DFT results

When orthorhombic BeHgZn3Te5(100) [Imm2] (slab thickness = 6.4 Å) is calculated with MACE-MPA-0 (machine-learned potential), the specific surface energy is 0.2 J m-2. We ran r2SCAN meta-GGA on the (110) surface of ScRhPtZn [F-43m] (6.6 Å film) and found that its specific surface energy is 1.6 J m-2.